Calculated properties

| compound | space group | measured | functional | remark | formation energy [eV per atom] |
|---|---|---|---|---|---|
| ordered Si0.5Sn0.5 | Cm | - | PBE | - | 0.18 |
| Cu2 Ga1 O4 Sc1 | P312 | - | MACE-MPA-0 (machine-learned potential) | - | -1.96 |
| Sr2LaNbO6 | P4/mmm | - | SevenNet-l3i5 (machine-learned potential) | - | -2.68 |
| ordered Sn0.125Ge0.875 | Cm | - | PBEsol | - | 0.05 |
| Nb1 Si6 Ta2 | C222 | - | revPBE | doubtful: it includes the strain energy of another functional's geometry | -0.47 |
| Co1 Fe1 Ni1 Pt1 | P4mm | - | r2SCAN | doubtful: it includes the strain energy of another functional's geometry | -0.12 |
| CuBiTe2 | R3m | CuBiTe2 (phase not stated): formation enthalpy -61.3 kJ/mol, or -0.159 eV/atom (298 K, EMF) | SCAN | doubtful: it includes the strain energy of another functional's geometry | 0.06 |
| C5 Ge1 Si5 Sn1 | Pm | - | SevenNet-l3i5 (machine-learned potential) | - | 0.19 |